First-principles data

| Formula | Space group | Case | Theory | Remark | Result |
|---|---|---|---|---|---|
| Ge$_2$Te$_3$ | C2 | - | DFT-HSE06 | - | calculated bandgap 1.40 eV |
| Na$_4$AgF$_5$ | Immm | - | DFT-HSE06 | - | calculated bandgap 3.68 eV |
| CdAl4As4S | R3m | - | DFT-r2SCAN | - | formation energy from the elements -0.68 eV per atom |
| Y$_2$GaTe | R$\bar{3}$m | temperature: 300, mass of: Te, mass: 300.0 | Boltzmann equation in r2SCAN, with Te's mass set to 300 | without scattering by electrons; metallic, and in good metals electrons carry most of the heat; the lattice part leaves out scattering by electrons, so may be too high | phonon thermal conductivity along the b axis at T = 300 K from r²SCAN Boltzmann transport calculations with the mass of one atomic species modified 4.21 W/m-K; phonon thermal conductivity in the c direction at 300 K from the BTE with r2SCAN force constants and one element assigned a different mass 5.07 W/m-K |